Task: estimate the HSE06 hybrid DFT result for a N-on-S substitution in molybdenite (molybdenum disulphide) [P6<sub>3</sub>/mmc] (2H stacking, experimental cell dimensions, defect charge 0, trigonal C3v configuration).
Answer: average N–Mo bond length over 3 bonds to the defect N 1.996 Å

Task: estimate the rev-vdW-DF2//r2SCAN+rVV10 result for the reaction CH3* → CH3(g) (desorption of a radical) at a surface Ga atom on otherwise pristine GaP(001)-2×4 in the mixed-dimer model (an adjacent P free of adsorbates, cell area 2.36 nm²) (remark: not checked against measurements).
Answer: desorption energy 1.44 eV

Q: What does RPBE give for a single Ir adatom on Ir(111) with 25% of the surface-layer atoms replaced by Pb (remark: the same calculation in r2SCAN+rVV10 missed its lab check on metal adatoms; the adatom is metastable, as it's lower once it enters or rearranges the surface; the added element's arrangement is assumed)?
A: The adatom binding energy relative to the free atom (negative = bound) is -4.717 eV.

Task: estimate the GGA-PBEsol result for orthorhombic molybdenum monoboride (remark: not checked against measurements).
Answer: ballistic conductance per unit area across the (001) plane 1.25 ×10¹⁵ S/m², ballistic conductance per unit area across the (100) plane 0.942 ×10¹⁵ S/m², ballistic conductance per unit area across the (010) plane 1.01 ×10¹⁵ S/m², ballistic conductance per unit area across the (110) plane 0.960 ×10¹⁵ S/m², ballistic conductance per unit area across the (101) plane 1.07 ×10¹⁵ S/m² and ballistic conductance per unit area across the (011) plane 1.20 ×10¹⁵ S/m²

Task: estimate the PBE0-D3(BJ)//ωB97X-D3(BJ) result for the fragmentation of an isolated MnI(CO)<sub>5</sub> molecule into MnI(CO)<sub>4</sub>⁻ and CO upon electron attachment (remark: not checked against measurements).
Answer: 0 K thermochemical threshold energy -1.21 eV

Q: What does DD-PBE0 give for a V_O+2H complex in a-InGaZnO (In:Ga:Zn = 1:3:6) (mean over sites, E<sub>F</sub> = E<sub>c</sub>, versus ½O<sub>2</sub> and ½H<sub>2</sub>) (remark: a learned potential made the glass; not checked against measurements)?
A: The defect formation energy E^f[X^q] for q = +2 is 4.11 eV and the defect formation energy E^f[X^q] for q = 0 is 3.70 eV.

Task: estimate the HSE06 on r2SCAN geometries result for an O atom (bonded to 1 Ga and 2 Zn; 2.81 Å from the defect) at interstitial H (charge -1; as H on metal; nearest metals Zn at 1.7 Å, In at 1.9 Å, Zn at 3.2 Å, Ga at 3.3 Å and Ga at 3.3 Å) in amorphous In-Ga-Zn oxide (In:Ga:Zn = 1:1:2) (remark: such values missed their lab check; a learned potential made the glass; usually not the lowest form at this charge).
Answer: ¹⁷O quadrupolar coupling constant C_Q 3.98 MHz

Task: estimate the PBE0-D3(BJ) result for gaseous [ZnCl(SMe)]2.
Answer: dipole moment of the molecule, μ 1.03 D, HOMO level -7.61 eV, computed energy difference between the LUMO and the HOMO 5.97 eV, zero-point vibrational energy (ZPVE) 214.6 kJ/mol, standard molar entropy at 298 K 509 J/(mol K) and harmonic vibrational frequency of the most intense IR band 411 cm-1